{"compound": "Ni₃Rh₃Ta₂", "space_group": "Pmmm, #47", "method": "DFT (r2SCAN)", "calculated band gap with SOC [eV]": 0.00}